We ran HSE06 (relaxed in HSE06) on interstitial O in a non-crystalline In-Ga-Zn mixed oxide (In:Ga:Zn = 2:1:2 by moles of metal) (at a site where it rests at charge 0 as a peroxide ion, with O bonded to Ga at 1.98 Å, In at 2.24 Å, and O bonded to Zn at 1.95 Å, Zn at 1.99 Å, Fermi level at the conduction band minimum, against ½O2) (remark: a learned potential made the glass; not checked against measurements, and a related check on crystals missed; one site in one model; a lower form of another sort isn't counted) and found that its E$_{form}$, charge state -1 is 0.61 eV. We ran r²SCAN+rVV10 on the reaction O-H* + MoCl5 → O-MoCl4* + HCl at a full inhibitor layer of butylphosphonic acid (bound by BuPO3H2 + OH* → PC4H10O3* + H2O; 5.4 per nm²), less one molecule per cell, on amorphous Al$_2$O$_3$ surface with an OH density of 7.2 nm⁻² (1.11 nm² surface unit cell) (remark: not checked against measurements; from a constrained structure, not a true saddle; one patch of a glass that a learned potential made; the reference layer relaxed to a lower form; the slab has a lower form; the true top may be higher) and found that its ΔE$_{TS}$ (vs. separated reactants) is 1.19 eV, its E$_a$ from the adsorbed state is 2.71 eV and its change in transition-state energy due to the inhibitor (inhibited − uninhibited, most favorable site on each) is 2.50 eV. When substitutional gold on the gallium site in monoclinic Ga$_2$O$_3$ (charge +2, on the Ga site with 6 O at 1.94 to 2.07 Å, atom: O with 2 Ga at 1.89 to 2.01 Å and 1 Au at 2.00 Å, 2.0 Å from the defect) is calculated with r²SCAN ΔSCF (remark: such values missed their lab check), the initial-state component of the oxygen 1s XPS chemical shift, referenced to the same crystallographic site in the defect-free host is 2.07 eV. When Sn-for-Si substitution at the (011) twin boundary of C54-TiSi$_2$ (0.88 solute atoms per nm², axes named a < b < c) is calculated with r²SCAN + Landauer transport (remark: this method missed its lab check on pure metals' clean boundaries; may not be converged), the added area-specific resistance vs. the undoped boundary is 0.032 fΩ m², the resistance–area product (RA) is 0.859 fΩ m², the R̄ is 34.4 % and the Landauer conductance divided by cross-sectional area is 0.4009 ×10¹⁵ S/m². When substitutional magnesium on the hafnium site in CdI2-type HfS$_2$ (optimal growth conditions for doping, Mg at -3.24 eV and Hf at -5.1 eV on a chemical-potential scale where the pure elements are 0) is calculated with r²SCAN+rVV10 with HSE06 band edges (remark: not checked against measurements), the formation energy in the 0 charge state with the Fermi level at the valence band maximum is 2.40 eV and the formation energy in the -2 charge state with the Fermi level at the valence band maximum is 3.18 eV. We ran r²SCAN+rVV10 on one H2 molecule in hydrogenated a-Si containing 10 atomic percent hydrogen (represented by H$_{12}$Si$_{108}$) (guest in the ring of 7 Si forming one cell's bottleneck, centered 1.97 Å from the nearest atom of the guest-free glass, with a closest H–Si contact of 1.94 Å) (remark: a learned potential made the glass; for the intact gas, which may also react with the glass) and found that its hop distance over the barrier is 5.5 angstrom, its greatest start-to-end displacement of an atom of the glass matrix in the activated hop is 0.4 angstrom, its energy barrier for that single jump from its higher-energy side at coarser settings is 0.44 eV and its single-hop migration barrier from the deeper site (coarser settings) is 1.67 eV. When gaseous Ni(dmap)2⁺ (doublet, cation of: bis(1-dimethylamino-2-propoxo)nickel) is calculated with ωB97X-D3(BJ), the ZPVE is 9.598 eV. When chlorine incorporated in place of oxygen in an amorphous oxide of In, Ga and Zn in the atomic ratio 4:2:3 (O site originally coordinated by two Ga (1.89, 1.92 Å) and two In (2.29, 2.30 Å), Fermi level at the CBM, relative to ½Cl$_2$ and ½O$_2$) is calculated with DFT (r2SCAN) (remark: a learned potential made the glass; not checked against measurements; one site in one model), the E$_{form}$, charge state +1 is 2.08 eV. When the aqueous conversion of [In(C2H3N3)(OH)(H2O)4]²⁺ (octahedral, singlet, ligand bound by 1 ring N, protonated at ring N) to [In(C2H2N3)(H2O)6]²⁺ (pentagonal bipyramidal, singlet, ligand bound by 1 ring N) (balanced by liquid water; ligand, in any protonation state: 1,2,3-triazole) is calculated with r²SCAN-D4/SMD//B3LYP-D4 with no outer waters (remark: not checked against measurements), the standard Gibbs energy change at 25 °C is 22.3 kJ mol⁻¹. When one added water molecule (whole or as two hydroxyls) in amorphous In-Zn oxide (In:Zn = 1:5) (at a site beside a void where it rests at charge 0 as two hydroxyls, with O bonded to Zn at 1.94 Å, Zn at 2.08 Å, Zn at 2.12 Å, and O bonded to Zn at 1.95 Å, Zn at 1.99 Å, Zn at 2.44 Å, Fermi level at the conduction band minimum, against water vapour) is calculated with hybrid DFT (HSE06) (remark: a learned potential made the glass; not checked against measurements, and a related check on crystals missed; without dispersion; one site in one model; includes a lasting rearrangement of the glass), the E$_{form}$, charge state 0 is -1.14 eV. When an ordered monolayer of the thiol C4H10S (R-SH → RS* + H*, R = butyl, H* on a surface anion) on clean monoclinic HfO$_2$(001) (molecules packed at 2.53 per nm², 2 to a cell) is calculated with rev-vdW-DF2 (remark: not checked against measurements), the average reaction energy per adsorbate (uncoated surface and gas as reference, negative = favourable) is -1.83 eV and the SAM formation energy per area vs the unfunctionalized surface and gas-phase precursor (favorable when negative) is -4.6 eV/nm². We ran PW6B95-D3(BJ)//ωB97X-D3(BJ) on the RuF₅···SiH₄ precursor complex on the gas-phase silylation pathway to Ru(SiH₃)F₄ + HF (quartet state) (remark: not checked against measurements) and found that its relative enthalpy at 298 K (vs. separated reactants) is -69.4 kJ mol⁻¹. We ran scalar-relativistic LDA on the isolated neutral Na–Re diatomic system (lowest electronic state found, relative to the separated-atom limit) (remark: not checked against measurements) and found that its energy relative to the separated atoms at R = 0.25 Å is 7852.1 eV, its energy relative to the separated atoms at R = 0.3 Å is 5002.3 eV, its energy relative to the separated atoms at R = 0.35 Å is 3329.7 eV, its energy relative to the separated atoms at R = 0.4 Å is 2309.8 eV, its energy relative to the separated atoms at R = 0.45 Å is 1650.2 eV and its energy relative to the separated atoms at R = 0.5 Å is 1198.4 eV. We ran transition-state theory on rev-vdW-DF2//r²SCAN+rVV10 on the reaction C3H7ClSi* → C3H7* + ClSi* at a full inhibitor layer of trichloro(propyl)silane (bound by Si(nPr)Cl3 → SiC3H7Cl* + 2 Cl*; 1.3 per nm²) on clean (0001) surface of ruthenium (1.57 nm² surface unit cell) (remark: r2SCAN+rVV10 missed its lab check on layers' densities and losses; a higher saddle may lie on the way; an unconfirmed saddle; the products may lie far above their lowest places; with estimated vibrations) and found that its log k$_b$ (base 10, backward reaction, s⁻¹) at 250 °C is 8.7. When ethylenediamine-promoted Si–O bond hydrolysis of the SiO$_2$ cluster model Si(OSiH$_3$)(OH)$_2$-OSiH$_3$ in water (associative pathway, 3 additional explicit waters, etchant concentration 1 mol/L) is calculated with PBE0-D3(BJ)/SMD//B3LYP-D4 (remark: this method missed its lab check), the Gibbs free energy of the reactant complex relative to the separated reactants at 25 °C is -9.2 kJ mol⁻¹, the free energy of TS1 with respect to the isolated reactants at 25 °C (Si–O formation with 2 H transfers) is 44.4 kJ mol⁻¹, the Gibbs free energy of the intermediate (adduct) relative to the separated reactants at 25 °C is 23.0 kJ mol⁻¹, the Gibbs energy at 25 °C of the second transition state, where the silicon–oxygen bond breaks, referenced to infinitely separated reactants is 52.2 kJ mol⁻¹ and the ΔG of the product complex vs. separated reactants (25 °C) is -3.7 kJ mol⁻¹. We ran PBE0-D3(BJ) on the gas-phase reaction Ir(C5Me5)(CO)2 → Ir(C5Me5)(CO) + CO (remark: not checked against measurements; a ground state's spin is unsure) and found that its ΔH$_{diss}$(298 K) of the bond is 291.6 kJ mol⁻¹ and its ΔS$_{rxn}$ at 298 K and 1 bar is 179 J/(mol K).